Computed values

RaP₂O₆ in P3̄1m, No. 162 was studied in DSH, where its calculated smallest direct gap equals 8.253 eV.

Within r2SCAN, LiZrSe₂ in P3̄m1, No. 164 (-1.5% uniaxial strain along [0001]) is found to have a lattice constant a of 3.753 Å, a lattice constant c of 6.567 Å, a density of 5.310 g/cm³, a mean distance to the nearest neighbour of 2.713 Å, a shortest distance from Li to its first shell of neighbours of 2.708 Å and a longest distance from Li to its first shell of neighbours of 2.708 Å.

Within rev-vdW-DF2, Sn3Si5 in R3m is found to have a lowest optical phonon at the zone centre (negative if imaginary) of 47.12 cm⁻¹.

ordered Ba₀.₇₅Sr₀.₂₅O in Cmmm, No. 65 was studied in HSE06, where its calculated smallest direct gap equals 3.417 eV.

ScZn3InO6 in R3m was studied in r2SCAN, where its hole mass (harmonic mean over directions) equals 1.133 m_e.

Within r2SCAN, MoZnAl₂ in I4̄m2, No. 119 is found to have a lowest optical phonon at the zone centre (negative if imaginary) of 152.8 cm⁻¹.

Sr₂GaSbO₆ in I4/m, No. 87 was studied in r2SCAN, where its lattice constant a equals 5.535 Å, its lattice constant c equals 7.961 Å, its density equals 6.300 g/cm³, its mean distance to the nearest neighbour equals 2.103 Å and its mean distance from Sr to its 12 nearest neighbours equals 2.788 Å. In the lab, it shows a = 7.88 Å (tetragonal) and a density of 6.22 g/cm³ (tetragonal).

Within PET-OMat-S+D3(BJ) (machine-learned potential), CuInSiS₄ in I4̄, No. 82 is found to have a volume of 21.1 Å³/atom.

Within PBEsol, Ga2SbS4 in I4/m (+1.6% biaxial strain in the (001) plane) is found to have a lowest optical phonon at the zone centre (negative if imaginary) of -33.95 cm⁻¹.

Within vdW-DF3-opt2, Ba₃SrMg₂P₄ in Cm, No. 8 is found to have a volume of 29.2 Å³/atom.

Within HSE06, AuNi₂Si in I4/mcm, No. 140 (remark: doubtful: it includes the strain energy of another functional's geometry) is found to have a formation energy of -0.20 eV/atom.

Within r²SCAN+rVV10, NaLiBe₂Sb₂ in P3̄m1, No. 164 (remark: doubtful: it includes the strain energy of another functional's geometry) is found to have a formation energy of -0.27 eV/atom.

Within PET-OMAD-S (machine-learned potential), In₂Al₂AsSb₃ in P3m1, No. 156 is found to have a formation energy of -0.12 eV/atom.

Within r²SCAN+SOC, Cs2AgAuTiS4 in C222 (at 0.5 GPa) is found to have a volume of 27.3 Å³/atom.

Within PET-MAD-S 1.6 (machine-learned potential), Ta2N in P-31m is found to have a lowest optical phonon at the zone centre (negative if imaginary) of 88.89 cm⁻¹.

Fe₃Pt₂Ni in P4/mmm, No. 123 was studied in r2SCAN, where its volume equals 13.1 Å³/atom.

B19 TiPt in Pmma, No. 51 (-1% biaxial strain in the (001) plane) was studied in r²SCAN+SOC, where its density of states within about 0.2 eV of the Fermi level equals 0.811 states/eV per atom, its mean Fermi velocity equals 3.726 10⁵ m/s, its energy relative to the unstrained cell equals 4.017 meV/atom and its mean in-plane stress, positive in tension equals -4.308 GPa.

RuAl₅ in I4/mcm, No. 140 was studied in r2SCAN, where its density equals 3.952 g/cm³, its mean distance to the nearest neighbour equals 2.556 Å, its lattice constant a equals 6.392 Å, its lattice constant c equals 9.707 Å and its mean distance from the Ru site to its 10 nearest neighbours equals 2.582 Å.

NbCuAl in P4/nmm, No. 129 was studied in r²SCAN+SOC, where its density of states within about 0.2 eV of the Fermi level equals 0.520 states/eV per atom.

Within PBEsol+SOC, Mg₃Y₂Mn in P4/mmm, No. 123 is found to have a net magnetic moment of 0.55 μB/atom.

Within PBEsol, Ba₂OsBiO₆ in R3̄, No. 148 (+1.5% uniaxial strain along [1-100]) (remark: not the ground state) is found to have a net magnetic moment of 0.30 μB/atom.

HfTi3Si2C6 in P3m1 was studied in PET-MAD-S 1.6+D3(BJ) (machine-learned potential), where its elastic constant C44 equals 44.79 GPa, its Poisson's ratio (Hill average) equals 0.314, its longitudinal speed of sound in a polycrystal equals 7.275 km/s, its transverse speed of sound in a polycrystal equals 3.791 km/s and its elastic Debye temperature equals 545.0 K.

Within PBEsol, HfFeIrTl in F-43m is found to have a density of states within about 0.2 eV of the Fermi level of 0.362 states/eV per atom, a mean Fermi velocity of 2.361 10⁵ m/s, a shear modulus (Hill average) of 79.55 GPa, a Young's modulus (Hill average) of 210.6 GPa, an elastic constant C11 of 270.7 GPa and an elastic constant C12 of 163.7 GPa.

Within PBEsol, TaWCo₄ in Cmmm, No. 65 (remark: doubtful: the cells may differ in a second way, such as a distortion that only some of them made, so their differences needn't come from the stated change) is found to have a lowest optical phonon at the zone centre (negative if imaginary) of -118.8 cm⁻¹.

Within rMS-RPBEl, Ta₂MnRu in Fm3̄m, No. 225 is found to have a formation energy of -0.29 eV/atom.

Within r²SCAN+rVV10, NiCu₂Zn in P4/mmm, No. 123 is found to have a formation energy of -0.12 eV/atom.

Within PBEsol, K₂LiOCl in P4/mmm, No. 123 is found to have a mean electron effective mass of 0.44 m_e.

Within r2SCAN, NaRhSe₂ in R3̄m, No. 166 is found to have a formation energy of -0.84 eV/atom.

Within PET-OMat-S (machine-learned potential), LaPt5Al2 in I4/mmm (remark: without LO-TO splitting) is found to have a highest zone-center phonon frequency of 331 cm-1.

Cs₂AsCl₅ in I4mm, No. 107 (on the lattice of Fr2AsCl5) was studied in PBEsol, where its lowest optical phonon at the zone centre (negative if imaginary) equals 34.31 cm⁻¹, its mean electronic relative permittivity equals 2.877, its long-wavelength refractive index (mean over directions) equals 1.696 and its birefringence (extraordinary less ordinary index) equals -0.133.

Within r2SCAN, TlCoF₆ in R3̄, No. 148 (remark: doubtful: two programs disagree under PBEsol) is found to have a lattice constant a of 5.114 Å.

Li₃PSe₄ in P4̄3m, No. 215 (on the lattice of Li3PS4) was studied in LDA, where its calculated band gap equals 1.48 eV.